DFT results

HSE06@PBE run on dolomite CaMgC₂O₆ finished: calculated band gap = 7.3 eV
DFT-PBE run on ordered AlP₀.₅As₀.₅ (P4̄m2) finished: calculated smallest direct gap = 1.493 eV
DFT-HSE06 run on Sn2TeSe (P4/mmm) (remark: doubtful: it includes the strain energy of another functional's geometry) finished: energy of mixing from SnTe and SnSe in the Fm-3m structure = 14.90 meV/atom
PET-OMAD-S (machine-learned potential) run on ordered Sc₀.₅Ga₀.₅N (P3m1), lattice parameters set to ScInN₂ values finished: elastic constant C44 = 54.58 GPa, Poisson's ratio (Hill average) = 0.219, longitudinal speed of sound in a polycrystal = 6.205 km/s, transverse speed of sound in a polycrystal = 3.723 km/s, elastic Debye temperature = 499.8 K